DFT results

the elementary step SiCl₂SiCl₃* → SiCl₃* + SiCl₂* on CoSi(100) with mixed Co/Si termination was studied in RPBE//rev-vdW-DF2 (remark: not checked against measurements; an adsorbate has partly split), where its reaction energy E_rxn, non-interacting separate adsorbates equals -0.38 eV.
The reaction Si-F + H2 → Si-H + HF of one molecule with one Si-F bond in Si₃₆F₈O₆₈ model of FSG (SiOF) containing 7 atom % F (at one 1.58 Å bond picked as typical, with the attacked Si bonded to F at 1.58, O at 1.61, O at 1.61 and O at 1.61 Å, and the leaving F to 1 Si) was studied in r²SCAN on r²SCAN+rVV10 geometries (remark: the same calculation in r2SCAN+rVV10 missed its lab check on reaction energies; the glass is a bond-switching model), where its reaction energy (relative to the gas-phase molecule and pristine glass, by-product in the gas phase, negative if exothermic) equals 1.43 eV.